Calculated properties

We ran r2SCAN on a Ga atom (neighbours O at 1.85, 1.89, 1.95 and 2.03 Å; H at 1.74 Å; nearest metal Ga at 2.88 Å; 1.74 Å from the defect) at an O vacancy holding two H (charge 0; as two H on metals; the missing O was bonded to 2 In and 2 Ga; nearest metals Ga at 1.8 Å, In at 2.1 Å, Ga at 2.4 Å, In at 2.5 Å and In at 3.6 Å) in a-InGaZnO$_4$ (cooling rate 270 K/ps) (remark: such values missed their lab check; a learned potential made the glass) and found that its NQCC C_Q for Ga-71 is -5.7 MHz and its EFG tensor asymmetry is 0.81.